DFT results

According to PET-MAD-S 1.6 (machine-learned potential), orthorhombic FrK3I4 in Cmmm has an atomic volume of 49.6 Å³ per atom.
At the r2SCAN level, tetragonal CaRu2SiGe in I4mm shows a formation enthalpy of -0.68 eV/atom.
At the HSE06 level, rhombohedral ZnIn2TiO6 in R3 (-4.5% uniaxial strain along [0001]) shows a calculated VBM–CBM gap of 3.94 eV.
At the HSE06 level, Zn2CdHgS3Se in Pm (-1.2% biaxial strain in the (001) plane) shows a softest optical mode frequency at q = 0 (negative if unstable) of 29.93 cm^-1.